Within ωB97M-V//ωB97X-D3(BJ), the gas-phase dissociation BMe2Ph⁺ → BMePh + CH3⁺ (remark: not checked against measurements) is found to have a dissociation energy at 0 K of 5.53 eV.

Within r2SCAN, a Ga atom (bonded to 5 O; 3.68 Å from the defect) at an O vacancy (charge 0; the missing O was bonded to 2 In and 1 Ga; nearest metals In at 1.5 Å, In at 1.8 Å, Ga at 2.2 Å, In at 3.6 Å and Ga at 3.7 Å) in amorphous In-Ga-Zn oxide (In:Ga:Zn = 3:2:1) (remark: such values missed their lab check; a learned potential made the glass; the structure isn't a minimum in HSE06) is found to have a quadrupole coupling C_Q of ⁷¹Ga of 17.7 MHz and a field-gradient asymmetry η of 0.72.

Within PBEsol, rs-GaN with 25 cation% Cr (zero external stress, random alloy modelled by one Ga<sub>36</sub>Cr<sub>12</sub>N<sub>48</sub> SQS) (remark: the same calculation in r2SCAN+rVV10 missed its lab check; a structure has almost no gap, so the k-mesh may be too coarse; an electronic state is unsure) is found to have an energy relative to the wurtzite phase of 420.4 meV per formula unit.

Within PBEsol, the band of the Si-O stretch of O bonded to Hf and Si (mixed with the Hf-O stretch of O bonded to Hf and Si; one mode per cell) at the reacting site before the step Hf-O-H* + SiMe3(NMe2) → Hf-O-SiMe3* + HNMe2 (earlier: HfCl4 binds at O-H and loses Cl as HCl, then H2O replaces the grafted group's Cl with OH, releasing HCl (three times)) on α-cristobalite SiO2(101) with 4.9 single silanols per nm² (1.6 nm² cell) (remark: not checked against measurements; rough, from few k-points) is found to have an infrared intensity (per cell, summed over both in-plane directions) of 100 km/mol.

Within ωB97M-V//ωB97X-D3(BJ), the gas-phase conversion of SiBr(NH<sub>2</sub>)<sub>3</sub> to Si(NH<sub>2</sub>)<sub>4</sub> via protonolysis by NH<sub>3</sub> with release of HBr (remark: this method missed its lab check on activation energies) is found to have a transition-state enthalpy at 298 K (relative to the separated reactants, singlet path, step 1 of 2) of 48.4 kJ/mol.

Within LDA on r2SCAN+rVV10 geometries, a shorted FeCAP made of (001)-oriented Pca21 Hf<sub>0.5</sub>Zr<sub>0.5</sub>O<sub>2</sub> and Mo(110) electrodes (8 cation planes thick, ordered alloy, bcc Mo strained to fit the film, abrupt single-domain model, polarization counted from cubic fluorite, with Mg in place of all the outermost cations and 1 O removed for each outermost cation at its top interface) (remark: not checked against measurements) is found to have a difference between the polarities in the two interfaces' mean electron barrier (polarized up minus down) of 0.06 eV and an energy difference between the polarities (polarized up minus down) of -0.34 J/m².

The N–In complex (N<sub>O</sub>–In<sub>Zn</sub>) in wurtzite ZnO (charge +1, spin 1/2, about C1 symmetry, nucleus: In with 3 O at 2.05 to 2.07 Å and 1 N at 2.07 Å, part of the defect, 2.07 Å from the atom with the most spin) was studied in DD-PBE0 on HSE06 geometries (remark: the isotropic part lacks core polarization), where its isotropic ¹¹⁵In hyperfine coupling a equals -216 MHz and its axial ¹¹⁵In hyperfine coupling b (A∥ = a + 2b) equals 3.82 MHz.

Within optB88-vdW on rev-vdW-DF2 geometries, an ordered monolayer of the sulfonic acid C12H26O3S (R-SO3H → RSO3* + H*, R = dodecyl, H* on a surface anion) on bare tetragonal SrTiO3(001), SrO-ended (remark: not checked against measurements; a small difference, which magnifies errors) is found to have a reaction energy per added molecule (on going from 2.20 to 3.30 per nm², negative if favourable) of -4.4 eV and a reaction energy per added molecule (on going from 3.30 to 4.95 per nm², negative if favourable) of -3.4 eV.

Within r2SCAN ΔSCF on r2SCAN+rVV10 geometries, an O atom (bonded to Mo; accepting 2 H bonds from O; one of 2 alike) of intact adsorbed MoO2Cl2 on OH-terminated AlN(0001) with H<sub>2</sub>O replacing OH on one in four of the top Al atoms (adsorbed at an areal density of 1.00/nm²) (remark: its lab check passed, but had no case like this; the slab has an unscreened polarization field; the surface is metastable, as it has a lower form; the slab's own field lowers the top's lines by roughly 0.55 eV against the substrate's; less sure, as electrons probably drifted into a level that the hole pulls down) is found to have a core-level O 1s binding energy (from the vacuum level of the adsorbate-free surface, calibrated to one measured line) of 536.33 eV.

The C–Sn complex (C<sub>i</sub>–Sn<sub>Si</sub>) in Si-I (net spin moment: 1 μB for charge +1, 0 μB for charge 0) was studied in HISS (remark: such values missed their lab check), where its relaxation energy (charge +1, from the geometry of charge 0) equals 0.13 eV, its Huang Rhys factor (charge +1, from the geometry of charge 0) equals 4.1, its effective phonon energy (charge +1, along the +1/0 configuration coordinate) equals 33 meV, its relaxation energy (charge 0, from the geometry of charge +1) equals 0.14 eV, its Huang Rhys factor (charge 0, from the geometry of charge +1) equals 4.1 and its effective phonon energy (charge 0, along the +1/0 configuration coordinate) equals 34 meV.

Within B2GP-PLYP-D3(BJ)//ωB97X-D3(BJ), the gas-phase dissociative ionization e⁻ + AsMe2(SiMe3) → AsMe2⁺ + SiMe3 + 2 e⁻ (remark: not checked against measurements) is found to have a thermochemical threshold energy at 0 K of 10.66 eV.

The reaction Y(OCH3)2* + F* → Y vacancy + YF(OCH3)2(g) at a top Y atom (originally bonded to 3 O and 3 F) on fluorinated bixbyite Y2O3(111), with 3.1 F per nm² (1.94 nm² cell) was studied in ωB97M-V//r2SCAN+rVV10 (remark: not checked against measurements), where its desorption energy of the etch product equals 9.11 eV.